First-principles data

Compound	Space group	System	Theory	Remark	Result
O1 Y3 Zr1	Pm-3m	-	LAK	-	near-Fermi-level density of states (DOS, window half-width ≈ 0.2 eV) 1.385 states/eV per atom
Bi1 Ga1 O6 Te1	P312	-	HSE	-	C33 191.4 GPa; C44 75.77 GPa; Poisson's ratio νH in the Hill approximation 0.302; vL (polycrystal) 5.822 km/s; transverse acoustic velocity vT in polycrystalline form 3.102 km/s; θD^el 440.8 K
Pt2 S3 Se3 Ti1	P3m1	under biaxial strain of -0.8% in the (0001) plane	DFT-LDA	-	near-Fermi-level density of states (DOS, window half-width ≈ 0.2 eV) 0.136 states/eV per atom
Br2 I1 K1	P6₃/mmc	-	GGA-PBEsol	-	lattice parameter a 5.276 Å; unit cell dimension c 15.97 Å; theoretical density 2.810 g/cm^3; mean nearest-neighbour distance 2.857 Å
Pb3 S2 Se4 Sn3	P-3m1	-	HSE	doubtful: the gap is so narrow that the bands may be inverted	conduction-band effective mass 0.11 m0
ordered Sc₀.₅In₀.₅N	P3m1	uniaxial [0001] strain of -3.6%	r2SCAN+rVV10	-	conduction-band effective mass 0.20 m0
Cu2 S1 Y2	P-6m2	-	GGA-PBEsol	-	mean atomic volume 19.8 Å³/atom
SnNi3S4	P-43m	-	PBEsol+SOC	-	near-Fermi-level density of states (DOS, window half-width ≈ 0.2 eV) 0.933 states/eV per atom
Ag1 I6 Na1	P-1	under biaxial strain of -0.75% in the (001) plane	GGA-PBEsol	-	conduction-band effective mass 0.77 m0
Al1 In3 Mo2 Sc1	Cm	-	GGA-PBEsol	-	E_form -0.04 eV per atom
Al3 Nb2	Cmcm	-	GGA-PBEsol	-	near-Fermi-level density of states (DOS, window half-width ≈ 0.2 eV) 0.582 states/eV per atom
Ge8SiC7	P3m1	at 2 GPa	DFT-LDA	-	near-Fermi-level density of states (DOS, window half-width ≈ 0.4 eV) 0.234 states/eV per atom